DFT results

- Mo2AsS2 in P-1, neutral S-on-As antisite (S(As)), relative to the pure elements, supercell of 30 atoms: DFT-HSE06 (remark: doubtful: it includes the strain energy of another functional's geometry) E_form -0.61 eV
- Ca2Pt7GaP3 in I-4m2, neutral Ga-on-Pt antisite (Ga(Pt)) (site 1 of 4), relative to the pure elements, supercell of 26 atoms: WC (remark: doubtful: it includes the strain energy of another functional's geometry) E_form 0.96 eV
- Nb4Mo5 in P-3m1, neutral Mo vacancy (next to 8 Nb), 36-atom cell, Nb-rich: DFT-HSE06 (remark: doubtful: it includes the strain energy of another functional's geometry) E_form 3.11 eV
- NbW3Mo2 in P4/mmm, neutral W vacancy (next to 4 Mo and 4 W), 24-atom cell, from the pure elements: optB88-vdW (remark: doubtful: it includes the strain energy of another functional's geometry) E_form 3.84 eV